Simulation summary

r²SCAN+rVV10 on rescaled PBEsol geometries run on Co (space group #194), (0001) cleavage through a layer of substitutional Ta on Co sites, Ta coverage 4.78 atoms nm⁻² or 1 per 4 primitive 1×1 cells, no net cell charge, cleavage through a 1.98 Å interlayer gap (remark: not checked against measurements) finished: change in the rigid work of separation per Ta atom (from the pure crystal's) = 0.10 eV, peak traction (in rigid separation, estimated at PBEsol's peak opening) = 35.7 GPa, relative change in the peak traction (from the pure crystal's, estimated at PBEsol's peak opening) = -3.1 %
PBEsol on rescaled r²SCAN geometries run on Cu (space group Fm-3m), cleavage through a sheet of Ta on Cu sites in the (100) plane, 3.92 Ta per nm² or 1 per 4 primitive cells of the plane, neutral cell, cut between atomic planes 1.79 Å apart (remark: not checked against measurements) finished: change in the rigid work of separation per Ta atom (from the pure crystal's) = 0.69 eV, peak traction (in rigid separation, estimated at r2SCAN's peak opening) = 26.8 GPa, relative change in the peak traction (from the pure crystal's, estimated at r2SCAN's peak opening) = 7.6 %